| Compound | Space group | Theory | Calculated band gap [eV] |
|---|---|---|---|
| La1 O6 Sr1 Ta1 Zn1 | F-43m, no. 216 | HSE06@PBE | 5.36 |
| Co1 Ir7 Sc4 | C2/m, no. 12 | RPBE | 0.00 |